Simulation summary

compound; symmetry; functional; atomic volume [A^3/atom]
RuSnSi2As5; P-1; r²SCAN+rVV10; 22.1
Ca3Fe2Cu2As4; #6; r2SCAN meta-GGA; 19.7